{"compound": "wurtzite GaN", "system": "In incorporated on the Ga sublattice complexed with F incorporated on the N sublattice, q = +1, S = 1/2, approximate Cs symmetry", "method": "DD-PBE0 on HSE06 geometries", "remark": "this charge is never the stable one", "net spin on all the F atoms [electrons]": 0.14, "net spin on all the Ga atoms [electrons]": 0.16, "net spin on all the In atoms [electrons]": 0.31, "net spin on all the N atoms [electrons]": 0.39}